Computed values

We ran DFT-PBEsol on a neutral Yb-site vacancy (V_{Yb}) (12-fold site) in Cu4Si4Yb3 (space group No. 12) (supercell size: 33 atoms, reference: pure elements) and found that its E_form is 3.70 eV.
When a neutral Ba vacancy (next to 4 Ba and 8 Sr) in Ba5Sr5Mg2 (space group C2/m) (36-atom cell, from the pure elements) is calculated with r²SCAN+D3(BJ), the E_form is 1.10 eV.
When neutral Rh on the Ga site (Rh_{Ga}) (5-fold site) in Ca2Ga3InRh4 (space group No. 115) (supercell size: 30 atoms, reference: pure elements) is calculated with PET-OMAD-S (machine-learned potential), the E_form is 2.46 eV.
We ran SCAN+rVV10 on neutral Zn on the Cd site (Zn_{Cd}) (site 2 of 3) in Cd3MgO6Zn2 (space group No. 6) (supercell size: 24 atoms, reference: pure elements) (remark: doubtful: it includes the strain energy of another functional's geometry) and found that its E_form is -0.98 eV.
We ran DFT-PBEsol on neutral interstitial La (La_{i}) in La3STe2 (space group No. 164) (supercell size: 24 atoms, reference: pure elements) and found that its E_form is 3.71 eV.
We ran PET-OMat-S (machine-learned potential) on a neutral Zn vacancy (site 2 of 4) in Mg3Zn4S7 (space group Cm) (42-atom cell, from the pure elements) and found that its E_form is 4.12 eV.
When a neutral Sc-site vacancy (V_{Sc}) in CdO8Sc4Zn (space group No. 216) (supercell size: 28 atoms, reference: pure elements) is calculated with TM (remark: doubtful: it includes the strain energy of another functional's geometry), the E_form is 12.93 eV.
When neutral Au on the Si site (Au_{Si}) in Au5SbSi (space group No. 123) (supercell size: 28 atoms, reference: pure elements) is calculated with PET-OMat-S (machine-learned potential), the E_form is 0.30 eV.
When a neutral Hf-site vacancy (V_{Hf}) (site 1 of 2) in Hf2S4Se2Sn (space group No. 8) (supercell size: 27 atoms, reference: pure elements) is calculated with r²SCAN+D3(BJ), the E_form is 8.27 eV.
When a neutral W-site vacancy (V_{W}) in Cr5W4 (space group No. 139) (27-atom simulation cell, Cr-rich chemical potentials) is calculated with DFT-PBEsol, the E_form is 3.39 eV.
We ran PET-MAD-S 1.6 (machine-learned potential) on neutral Cd on the Pb site (Cd_{Pb}) (site 3 of 4) in Cd3Pb4S7 (space group No. 8) (supercell size: 42 atoms, reference: pure elements) and found that its E_form is -0.01 eV.
When neutral interstitial Sr (Sr_{i}) in Au3GeSr (space group No. 12) (supercell size: 30 atoms, reference: pure elements) is calculated with AM05 (remark: doubtful: it includes the strain energy of another functional's geometry), the E_form is -0.05 eV.